DFT results

We ran HSE06 on r2SCAN geometries on an O atom (bonded to 1 In and 2 Ga; 3.58 Å from the defect) at an O vacancy holding one H (charge -1; as H on metal; the missing O was bonded to 1 In and 2 Ga; nearest metals In at 1.8 Å, Ga at 1.8 Å, Ga at 2.4 Å, Zn at 2.8 Å and In at 2.9 Å) in amorphous In-Ga-Zn-O (In:Ga:Zn = 2:3:1) (remark: such values missed their lab check; a learned potential made the glass; metals trap two of the electrons, and in HSE06 such forms are almost never as stable as charge +1) and found that its nuclear quadrupole coupling constant C_Q of ¹⁷O is 4.74 MHz.
We ran DFT (r2SCAN) on an O atom (bonded to 1 In, 1 Ga and 2 Zn; to 1 In, 1 Ga and 1 Zn without the defect; 2.16 Å from the defect) at interstitial H (charge -1; as H on metal; nearest metals In at 1.8 Å, Ga at 2.0 Å, Zn at 2.0 Å, Ga at 2.8 Å and Ga at 3.1 Å) in amorphous In-Ga-Zn-O (In:Ga:Zn = 3:2:1) (remark: such values missed their lab check; a learned potential made the glass; usually not the lowest form at this charge) and found that its nuclear quadrupole coupling constant C_Q of ¹⁷O is 1.84 MHz and its asymmetry parameter of the nuclear quadrupole interaction is 0.80.
When an O atom (bonded to 2 Ga and 1 Zn; 3.55 Å from the defect) at an O vacancy holding one H (charge -1; as H on metal; the missing O was bonded to 1 In, 1 Ga and 1 Zn; nearest metals Ga at 1.5 Å, In at 1.8 Å, Zn at 2.3 Å, In at 3.4 Å and Ga at 3.6 Å) in amorphous In-Ga-Zn-O (In:Ga:Zn = 1:4:1) is calculated with HSE06 on r2SCAN geometries (remark: such values missed their lab check; a learned potential made the glass; metals trap two of the electrons, and in HSE06 such forms are almost never as stable as charge +1), the nuclear quadrupole coupling constant C_Q of ¹⁷O is 6.29 MHz.
When an O atom (bonded to 3 In and 1 Zn; 2.55 Å from the defect) at an O vacancy holding one H (charge -1; as H on metal; the missing O was bonded to 3 In and 1 Zn; nearest metals In at 2.0 Å, In at 2.0 Å, Zn at 2.3 Å, In at 2.7 Å and Zn at 3.2 Å) in amorphous In-Ga-Zn-O (In:Ga:Zn = 4:2:3) is calculated with DFT (r2SCAN) (remark: such values missed their lab check; a learned potential made the glass; it may ionize in a larger cell; metals trap two of the electrons, and in HSE06 such forms are almost never as stable as charge +1), the nuclear quadrupole coupling constant C_Q of ¹⁷O is 2.52 MHz and the asymmetry parameter of the nuclear quadrupole interaction is 0.43.
We ran LAK on r2SCAN geometries on an O atom (bonded to 3 In; 3.19 Å from the defect) at interstitial H (charge -1; as H on metal; nearest metals Zn at 1.6 Å, In at 1.9 Å, In at 3.0 Å, In at 3.4 Å and In at 3.5 Å) in amorphous In-Ga-Zn oxide (In:Ga:Zn = 3:1:1) (remark: such values missed their lab check; a learned potential made the glass; usually not the lowest form at this charge) and found that its nuclear quadrupole coupling constant C_Q of ¹⁷O is 3.47 MHz.
When an O atom (bonded to 2 In and 1 Ga; 2.87 Å from the defect) at an O vacancy with one H 2.3 Å away (charge -1; as H on metal; the missing O was bonded to 1 In and 2 Ga; the metals nearest to the vacant site are Ga at 1.5 Å, Zn at 1.6 Å, Zn at 2.3 Å, Ga at 2.5 Å and Ga at 3.0 Å) in amorphous InGaZnO4 is calculated with HSE06 on r2SCAN geometries (remark: such values missed their lab check; a learned potential made the glass; metals trap two of the electrons, and in HSE06 such forms are almost never as stable as charge +1), the nuclear quadrupole coupling constant C_Q of ¹⁷O is 5.84 MHz.
When an O atom (bonded to 2 In and 1 Zn; 3.02 Å from the defect) at interstitial H (charge +1; as a hydroxyl; nearest metals Zn at 2.5 Å, In at 2.6 Å, In at 2.7 Å, In at 3.1 Å and Zn at 3.1 Å) in amorphous InZnO_x (In/Zn = 2/1) is calculated with HSE06 on r2SCAN geometries (remark: such values missed their lab check; a learned potential made the glass; includes a lasting rearrangement of the glass), the nuclear quadrupole coupling constant C_Q of ¹⁷O is 5.88 MHz.
When an O atom (neighbours Ga at 1.85 Å (which has 3 O), Ga at 1.90 Å (4 O), Ga at 1.90 Å (4 O); 1.91 Å from the defect) at an O vacancy holding one H (charge +1; as H on metal; the missing O was bonded to 3 Ga; nearest metals Ga at 1.8 Å, Ga at 1.9 Å, Ga at 2.5 Å, Zn at 3.4 Å and Zn at 3.6 Å) in amorphous GaZnO_x (Ga/Zn = 1/2) is calculated with DFT (r2SCAN) (remark: such values missed their lab check; a learned potential made the glass; includes a lasting rearrangement of the glass), the nuclear quadrupole coupling constant C_Q of ¹⁷O is 5.56 MHz and the asymmetry parameter of the nuclear quadrupole interaction is 0.36.
We ran LAK on r2SCAN geometries on an O atom (bonded to 4 In at 2.16 to 2.43 Å) in amorphous InZnO_x (In/Zn = 5/1) (defect-free, melt-quenched sample 4) (remark: such values missed their lab check; a learned potential made the glass) and found that its nuclear quadrupole coupling constant C_Q of ¹⁷O is 2.03 MHz.
When an O atom (bonded to 2 Ga and 1 Zn at 1.84 to 1.94 Å) (the 2nd highest in coupling of 3 such) in amorphous GaZnO_x (Ga/Zn = 2/1) (defect-free, melt-quenched sample 5) is calculated with LAK on r2SCAN geometries (remark: such values missed their lab check; a learned potential made the glass), the nuclear quadrupole coupling constant C_Q of ¹⁷O is 4.29 MHz.
When an O atom (bonded to 3 In and 1 Ga; 2.84 Å from the defect) at an O vacancy holding one H (charge -1; as H on metal; the missing O was bonded to 3 In; nearest metals In at 1.4 Å, In at 2.2 Å, In at 2.6 Å, In at 3.6 Å and Ga at 3.8 Å) in amorphous In-Ga-Zn-O (In:Ga:Zn = 4:1:1) is calculated with HSE06 on r2SCAN geometries (remark: such values missed their lab check; a learned potential made the glass; metals trap two of the electrons, and in HSE06 such forms are almost never as stable as charge +1; includes a lasting rearrangement of the glass), the nuclear quadrupole coupling constant C_Q of ¹⁷O is 2.39 MHz.
When an O atom (bonded to 4 Zn; 3.08 Å from the defect) at an O vacancy (charge 0; the missing O was bonded to 1 Ga and 3 Zn; nearest metals Zn at 1.5 Å, Zn at 1.6 Å, Zn at 1.6 Å, Ga at 2.6 Å and Zn at 3.2 Å) in amorphous GaZnO_x (Ga/Zn = 1/5) is calculated with DFT (r2SCAN) (remark: such values missed their lab check; a learned potential made the glass), the nuclear quadrupole coupling constant C_Q of ¹⁷O is -1.85 MHz and the asymmetry parameter of the nuclear quadrupole interaction is 0.76.
We ran HSE06 on r2SCAN geometries on an O atom (neighbours Ga at 1.94 Å (which has 3 O), Ga at 1.94 Å (5 O), In at 2.12 Å (6 O); 3.54 Å from the defect) at an O vacancy (charge 0; the missing O was bonded to 3 Ga; nearest metals Ga at 1.9 Å, Ga at 2.2 Å, Ga at 2.4 Å, Ga at 2.6 Å and Ga at 3.9 Å) in amorphous InGaO_x (In/Ga = 1/5) (remark: such values missed their lab check; a learned potential made the glass) and found that its nuclear quadrupole coupling constant C_Q of ¹⁷O is 3.33 MHz and its asymmetry parameter of the nuclear quadrupole interaction is 0.53.
We ran DFT (r2SCAN) on an O atom (bonded to 2 In and 1 Ga; to 2 In and 2 Ga without the defect; 2.88 Å from the defect) at interstitial H (charge -1; as a hydroxyl; nearest metals Ga at 2.4 Å, Ga at 2.5 Å, Ga at 2.5 Å, In at 2.9 Å and Ga at 3.2 Å) in amorphous InGaO_x (In/Ga = 1/2) (remark: such values missed their lab check; a learned potential made the glass; metals trap two of the electrons, and in HSE06 such forms are almost never as stable as charge +1; the sign means little, as η is near 1) and found that its nuclear quadrupole coupling constant C_Q of ¹⁷O is -4.03 MHz and its asymmetry parameter of the nuclear quadrupole interaction is 0.97.
When an O atom (bonded to 4 In; 3.09 Å from the defect) at an O vacancy (charge +2; the missing O was bonded to 3 In and 1 Zn; nearest metals Zn at 2.2 Å, In at 2.4 Å, In at 2.5 Å, In at 2.6 Å and In at 3.0 Å) in amorphous In-Ga-Zn-O (In:Ga:Zn = 5:1:3) is calculated with DFT (r2SCAN) (remark: such values missed their lab check; a learned potential made the glass), the nuclear quadrupole coupling constant C_Q of ¹⁷O is 1.23 MHz and the asymmetry parameter of the nuclear quadrupole interaction is 0.04.
When an O atom (bonded to 4 Zn; 2.67 Å from the defect) at an O vacancy holding two H (charge +2; as one H on metal and a hydroxyl; the missing O was bonded to 4 Zn; nearest metals Zn at 1.9 Å, Zn at 2.0 Å, Zn at 2.2 Å, Zn at 2.4 Å and Zn at 2.7 Å) in amorphous InZnO_x (In/Zn = 1/5) is calculated with DFT (r2SCAN) (remark: such values missed their lab check; a learned potential made the glass), the nuclear quadrupole coupling constant C_Q of ¹⁷O is -3.19 MHz and the asymmetry parameter of the nuclear quadrupole interaction is 0.67.
When an O atom (of a hydroxyl; neighbours In at 2.20 Å (which has 6 O), In at 2.22 Å (6 O), In at 2.37 Å (6 O); H at 1.020 Å; 1.02 Å from the defect) at interstitial H (charge -1; as a hydroxyl; nearest metals In at 2.5 Å, In at 2.5 Å, In at 2.7 Å, Zn at 2.8 Å and In at 2.9 Å) in amorphous InZnO_x (In/Zn = 1/1) is calculated with HSE06 on r2SCAN geometries (remark: such values missed their lab check; a learned potential made the glass; it may ionize in a larger cell; metals trap two of the electrons, and in HSE06 such forms are almost never as stable as charge +1), the nuclear quadrupole coupling constant C_Q of ¹⁷O is -4.62 MHz and the asymmetry parameter of the nuclear quadrupole interaction is 0.26.
When an O atom (bonded to 2 In and 1 Ga; 3.05 Å from the defect) at an O vacancy (charge 0; the missing O was bonded to 2 Ga and 1 Zn; nearest metals Ga at 1.5 Å, Ga at 1.7 Å, Zn at 2.1 Å, Ga at 3.2 Å and In at 3.5 Å) in amorphous In-Ga-Zn-O (In:Ga:Zn = 10:1:1) is calculated with LAK on r2SCAN geometries (remark: such values missed their lab check; a learned potential made the glass; it may ionize in a larger cell), the nuclear quadrupole coupling constant C_Q of ¹⁷O is 3.74 MHz.
When an O atom (bonded to 1 In and 2 Ga; 3.28 Å from the defect) at an O vacancy with one H 3.3 Å away (charge -1; as H on metal; the missing O was bonded to 1 In and 2 Ga; the metals nearest to the vacant site are In at 1.5 Å, Ga at 1.7 Å, Ga at 2.7 Å, Ga at 3.5 Å and In at 3.7 Å) in amorphous InGaO_x (In/Ga = 1/1) is calculated with HSE06 on r2SCAN geometries (remark: such values missed their lab check; a learned potential made the glass; metals trap two of the electrons, and in HSE06 such forms are almost never as stable as charge +1), the nuclear quadrupole coupling constant C_Q of ¹⁷O is 5.37 MHz.
We ran LAK on r2SCAN geometries on an O atom (bonded to 1 In and 2 Zn at 1.94 to 2.06 Å) in amorphous In-Ga-Zn-O (In:Ga:Zn = 2:1:3) (defect-free, melt-quenched sample 4) (remark: such values missed their lab check; a learned potential made the glass) and found that its nuclear quadrupole coupling constant C_Q of ¹⁷O is -3.24 MHz.
We ran HSE06 on r2SCAN geometries on an O atom (bonded to 2 Ga and 1 Zn; to 2 Ga and 2 Zn without the defect; 2.08 Å from the defect) at an O vacancy (charge 0; the missing O was bonded to 3 Ga; nearest metals Ga at 1.5 Å, Ga at 1.6 Å, Ga at 2.2 Å, Ga at 3.1 Å and Zn at 3.5 Å) in amorphous GaZnO_x (Ga/Zn = 5/1) (remark: such values missed their lab check; a learned potential made the glass) and found that its nuclear quadrupole coupling constant C_Q of ¹⁷O is 4.89 MHz.
We ran LAK on r2SCAN geometries on an O atom (bonded to 4 In; 3.56 Å from the defect) at an O vacancy (charge +2; the missing O was bonded to 4 In; nearest metals In at 2.3 Å, In at 2.3 Å, In at 2.5 Å, In at 2.7 Å and Ga at 3.8 Å) in amorphous InGaO_x (In/Ga = 2/1) (remark: such values missed their lab check; a learned potential made the glass) and found that its nuclear quadrupole coupling constant C_Q of ¹⁷O is 2.72 MHz.
When an O atom (bonded to 1 In and 2 Ga; 2.84 Å from the defect) at interstitial H (charge -1; as a hydroxyl; nearest metals Zn at 2.5 Å, Zn at 2.6 Å, Ga at 2.7 Å, In at 2.9 Å and Zn at 3.0 Å) in amorphous In-Ga-Zn oxide (In:Ga:Zn = 1:1:2) is calculated with HSE06 on r2SCAN geometries (remark: such values missed their lab check; a learned potential made the glass; metals trap two of the electrons, and in HSE06 such forms are almost never as stable as charge +1; includes a lasting rearrangement of the glass), the nuclear quadrupole coupling constant C_Q of ¹⁷O is 5.90 MHz.
When an O atom (bonded to 2 In and 1 Zn at 1.95 to 2.13 Å) in amorphous In-Ga-Zn oxide (In:Ga:Zn = 1:3:6) (defect-free, quenched sample 7) is calculated with r2SCAN with semicore states (remark: such values missed their lab check; a learned potential made the glass), the nuclear quadrupole coupling constant C_Q of ¹⁷O is 2.50 MHz.
We ran HSE06 on r2SCAN geometries on an O atom (bonded to 2 In and 1 Ga; 3.90 Å from the defect) at interstitial H (charge -1; as a hydroxyl; nearest metals Ga at 2.3 Å, Ga at 2.4 Å, In at 2.8 Å, In at 3.0 Å and In at 3.1 Å) in amorphous InGaO_x (In/Ga = 3/1) (remark: such values missed their lab check; a learned potential made the glass; it may ionize in a larger cell; metals trap two of the electrons, and in HSE06 such forms are almost never as stable as charge +1) and found that its nuclear quadrupole coupling constant C_Q of ¹⁷O is 4.27 MHz.
When an O atom (bonded to 2 In and 2 Zn; 3.06 Å from the defect) at interstitial H (charge -1; as a hydroxyl; nearest metals Zn at 2.2 Å, Zn at 2.4 Å, Zn at 2.5 Å, Zn at 2.5 Å and Zn at 2.6 Å) in amorphous InZnO_x (In/Zn = 1/2) is calculated with DFT (r2SCAN) (remark: such values missed their lab check; a learned potential made the glass; it may ionize in a larger cell; metals trap two of the electrons, and in HSE06 such forms are almost never as stable as charge +1; includes a lasting rearrangement of the glass), the nuclear quadrupole coupling constant C_Q of ¹⁷O is -1.95 MHz and the asymmetry parameter of the nuclear quadrupole interaction is 0.59.
We ran LAK on r2SCAN geometries on an O atom (bonded to 3 Ga; 3.96 Å from the defect) at an O vacancy holding one H (charge +1; as H on metal; the missing O was bonded to 3 Ga; nearest metals Ga at 1.9 Å, Ga at 1.9 Å, Ga at 2.2 Å, Ga at 3.2 Å and Ga at 3.4 Å) in amorphous Ga2O3 (remark: such values missed their lab check; a learned potential made the glass) and found that its nuclear quadrupole coupling constant C_Q of ¹⁷O is 5.19 MHz.
When an O atom (bonded to 3 In; 3.16 Å from the defect) at an O vacancy holding one H (charge +1; as H on metal; the missing O was bonded to 2 In and 2 Zn; nearest metals Zn at 2.0 Å, In at 2.1 Å, In at 2.1 Å, Ga at 3.7 Å and Ga at 3.7 Å) in amorphous In-Ga-Zn-O (In:Ga:Zn = 5:1:6) is calculated with HSE06 on r2SCAN geometries (remark: such values missed their lab check; a learned potential made the glass; includes a lasting rearrangement of the glass), the nuclear quadrupole coupling constant C_Q of ¹⁷O is 4.62 MHz.
When an O atom (bonded to 1 In, 2 Ga and 1 Zn; 3.28 Å from the defect) at an O vacancy (charge 0; the missing O was bonded to 2 In, 1 Ga and 1 Zn; nearest metals Zn at 1.7 Å, In at 2.1 Å, In at 2.1 Å, Ga at 2.5 Å and In at 3.3 Å) in amorphous In-Ga-Zn-O (In:Ga:Zn = 1:2:1) is calculated with LAK on r2SCAN geometries (remark: such values missed their lab check; a learned potential made the glass), the nuclear quadrupole coupling constant C_Q of ¹⁷O is -2.01 MHz.
When an O atom (bonded to 2 Ga and 1 Zn at 1.84 to 1.97 Å) in amorphous GaZnO_x (Ga/Zn = 1/1) (defect-free, melt-quenched sample 7) is calculated with r2SCAN with semicore states (remark: such values missed their lab check; a learned potential made the glass), the nuclear quadrupole coupling constant C_Q of ¹⁷O is 4.55 MHz.